Calculated properties

At the r2SCAN meta-GGA level, post-perovskite ZnNaF₃ (Cmcm) (at T = 300 K) shows a lattice component of thermal conductivity (κ_l) of 2.8 W/(m K), a k_L (no isotope scattering) of 2.8 W/(m K), a κ_ph with boundary scattering for 100 nm grains of 2.5 W/(m K), a lattice thermal diffusivity (D_lat) of 0.86 mm²/s, a C_V/V of 3.24 MJ/(m³ K) and a heat-capacity-weighted anharmonic phonon linewidth as a percentage of frequency of 5.5.
According to r2SCAN meta-GGA, cubic Rh₃Cr (Pm-3m) (at T = 600 K) (remark: metallic, and in good metals electrons carry most of the heat; the lattice part leaves out scattering by electrons, so may be too high) has a lattice component of thermal conductivity (κ_l) of 7.7 W/(m K), a k_L (no isotope scattering) of 7.7 W/(m K), a κ_ph with boundary scattering for 100 nm grains of 6.5 W/(m K), a lattice thermal diffusivity (D_lat) of 2.6 mm²/s, a C_V/V of 3.01 MJ/(m³ K) and a heat-capacity-weighted anharmonic phonon linewidth as a percentage of frequency of 1.1.